| Crystal | Space group | System | Functional | Remark | Energy of formation [eV per atom] |
|---|---|---|---|---|---|
| HfTiV2C2N2 | P4/mmm | 1 + 1 superlattice | PET-OMat-S (machine-learned potential) | - | -1.0 |
| Zr4H7O | P-43m | - | SevenNet-l3i5 (machine-learned potential) | - | -0.8 |
| trigonal In$_4$AlGaAs$_4$Sb$_2$ | #156 | 2/2 superlattice | PBE | doubtful: it includes the strain energy of another functional's geometry | -0.2 |
| PtSSe | - | two-dimensional (2D) nanosheet | PBE+D3(BJ) | - | -0.3 |
| trigonal AgGaSeTe | #156 | - | PET-OMat-S (machine-learned potential) | - | -0.2 |
| monoclinic NbMoSe$_2$S$_2$ | #6 | 2/2 superlattice | r2SCAN+D3(BJ) | - | -1.0 |
| Bi2Se2Te | - | sheet | LAK | doubtful: it includes the strain energy of another functional's geometry | -0.2 |
| monoclinic ScTlSeS | #10 | 1/1 superlattice | PBEsol | - | -1.3 |